First-principles data

formula & symmetry & case & method & remark & result \\
\hline
LaPtAuAl$_2$ & - & film, in (100) orientation,, thickness: approx. 9 Å, indexing: ordered cell, substitution: Mg for outermost Al & r2SCAN & - & electronic density of states near the Fermi level (within about 0.2 eV) 0.618 states/eV per atom \\
Ru$_3$Co & No. 194 & (0001) slab, 8.3 Å slab & r2SCAN & - & electronic density of states near the Fermi level (within about 0.2 eV) 1.126 states/eV per atom \\
HfRhPtIn & No. 119 & (1 0 0) slab, 6.3 Å slab & HSE06 & - & electronic density of states near the Fermi level (within about 0.2 eV) 0.622 states/eV per atom \\
Ag$_2$GaS$_3$ & No. 9 & (0 1 0) slab, 17.9 Å slab & r²SCAN-L & - & electronic density of states near the Fermi level (within about 0.2 eV) 0.673 states/eV per atom \\
Np$_2$Se$_5$ & No. 137 & (0 0 1) slab, 15.5 Å slab & v2-sregTM & - & electronic density of states near the Fermi level (within about 0.2 eV) 0.751 states/eV per atom; spin polarization near the Fermi level 83.21 % \\
IrPdCuGa & No. 216 & (1 1 0) slab, 4.2 Å slab & HSE06 & - & electronic density of states near the Fermi level (within about 0.2 eV) 0.341 states/eV per atom \\
NiSeS & R-3m & - & OFR2 & - & electronic density of states near the Fermi level (within about 0.2 eV) 0.455 states/eV per atom \\
manganese diantimonide & No. 205 & (0 0 1) slab, 12.9 Å slab & PBEsol & - & electronic density of states near the Fermi level (within about 0.2 eV) 0.715 states/eV per atom; spin polarization near the Fermi level -25.08 %; largest local spin magnetic moment μ$_{spin}$ 2.734 μB \\
Rh$_4$Pd & No. 71 & (0 0 1) slab, 13.5 Å slab & r²SCAN+D3(BJ) & - & electronic density of states near the Fermi level (within about 0.2 eV) 1.610 states/eV per atom \\
ZrVSnSe$_6$ & No. 8 & ultrathin sheet, 1L & r²SCAN+D3(BJ) & - & electronic density of states near the Fermi level (within about 0.2 eV) 0.308 states/eV per atom; largest local spin magnetic moment μ$_{spin}$ 1.457 μB \\
Y$_4$HfN$_5$ & No. 87 & (1 1 0) slab, 5.3 Å slab & r2SCAN & - & electronic density of states near the Fermi level (within about 0.2 eV) 0.287 states/eV per atom \\
Sc3Rh4Zn & R-3m & (10-10) surface, 3.8 Å film & PBEsol & - & electronic density of states near the Fermi level (within about 0.2 eV) 0.551 states/eV per atom \\
SrMg2Ag4 & I4/mmm & (100) surface, 14.3 Å film & r²SCAN+SOC & - & electronic density of states near the Fermi level (within about 0.2 eV) 0.428 states/eV per atom \\
CoPt$_2$Ni$_3$ & No. 8 & - & HSE06 & - & electronic density of states near the Fermi level (within about 0.2 eV) 0.223 states/eV per atom; spin polarization near the Fermi level -1.51 %; largest local spin magnetic moment μ$_{spin}$ 2.218 μB \\
WCu$_4$Al$_3$ & No. 123 & (1 1 0) slab, 9.7 Å slab & r²SCAN+SOC & doubtful & electronic density of states near the Fermi level (within about 0.2 eV) 0.254 states/eV per atom \\
TiCrC & R3m & - & LDA & - & electronic density of states near the Fermi level (within about 0.2 eV) 0.872 states/eV per atom; mean Fermi velocity ⟨v$_F$⟩ 2.295 10⁵ m/s \\
Sc$_5$CoNi$_4$ & No. 123 & - & HSE06 & - & electronic density of states near the Fermi level (within about 0.2 eV) 0.427 states/eV per atom; spin polarization near the Fermi level 17.05 %; largest local spin magnetic moment μ$_{spin}$ 1.465 μB \\
In$_4$GaTe$_3$Se$_2$ & No. 160 & (0 1 0) slab, 8.4 Å slab & r2SCAN & - & electronic density of states near the Fermi level (within about 0.2 eV) 0.252 states/eV per atom \\
PtGaGe & No. 216 & - & r2SCAN & - & electronic density of states near the Fermi level (within about 0.2 eV) 0.317 states/eV per atom; mean Fermi velocity ⟨v$_F$⟩ 9.688 10⁵ m/s \\
Y$_2$RhAl$_4$Ge$_2$ & No. 139 & (1 0 1) slab, 8.1 Å slab & r²SCAN+rVV10 & - & electronic density of states near the Fermi level (within about 0.2 eV) 0.566 states/eV per atom \\
YNiIn & No. 189 & (10$\bar{1}$0) slab, 6.4 Å slab & HSE06 & doubtful & electronic density of states near the Fermi level (within about 0.2 eV) 0.662 states/eV per atom \\
Ir$_4$Ni$_5$ & No. 139 & (1 1 0) slab, 5.5 Å slab & r2SCAN & - & electronic density of states near the Fermi level (within about 0.2 eV) 1.696 states/eV per atom \\
YScSe$_2$ & No. 160 & - & r2SCAN & - & electronic density of states near the Fermi level (within about 0.2 eV) 0.297 states/eV per atom; mean Fermi velocity ⟨v$_F$⟩ 2.871 10⁵ m/s \\
Hf$_2$TaSe$_4$Te$_2$ & No. 12 & - & HSE06+D3(BJ) & - & electronic density of states near the Fermi level (within about 0.2 eV) 0.245 states/eV per atom \\